Calculated properties

Within PBE0-D3(BJ)/SMD//B3LYP-D4, the aqueous cleavage of the B-O bond of [B(OH)2(OOH)-OH]⁻ by H2O2 (keeping its O-O bond) (3 further explicit waters, etchant at 1 mol/L, an alternative to the lowest path found, dissociative path) (remark: this method missed its lab check) is found to have a Gibbs energy barrier at 25 °C (largest rise from the reactants or any minimum reached first) of 62.1 kJ/mol. Within r2SCAN, an In atom (with a share of the trapped electrons; neighbours O at 2.10, 2.16, 2.28 and 2.45 Å; nearest metal Ga at 2.55 Å; 4.36 Å from the defect) at an O vacancy holding one H (charge -1; as H on metal; the missing O was bonded to 1 In, 1 Ga and 1 Zn; nearest metals In at 2.0 Å, Zn at 2.1 Å, Ga at 2.6 Å, Ga at 3.2 Å and Zn at 3.5 Å) in amorphous In-Ga-Zn-O (In:Ga:Zn = 1:2:1) (remark: a learned potential made the glass; metals trap two of the electrons, and in HSE06 such forms are almost never as stable as charge +1; includes a lasting rearrangement of the glass) is found to have a gain of s electrons in the atom's sphere (relative to the same atom without the defect) of 0.14.